HfO2(-111) (monoclinic), bare slab with 3.1 HCl per nm² added, recoil ejection of HfCl from the surface, kick along the outward normal to the group HfCl as a whole, which has 5 Hf-O bonds to the surface and whose Hf lies 2.47 Å below the highest atom, 1.31 nm² cell at 0 K, one trajectory after a recoil of 25.35 eV, the departing fragment being the kicked atoms with any ligands that hung on them, less any that have broken away; r2SCAN molecular dynamics; surface-ward force on the departing fragment at 98.8 fs 2.40 eV/Å; surface-ward force on the departing fragment at 119.8 fs 2.10 eV/Å; surface-ward force on the departing fragment at 143.8 fs 4.73 eV/Å; surface-ward force on the departing fragment at 173.8 fs 0.40 eV/Å; surface-ward force on the departing fragment at 205.3 fs 0.45 eV/Å; surface-ward force on the departing fragment at 238.3 fs 0.57 eV/Å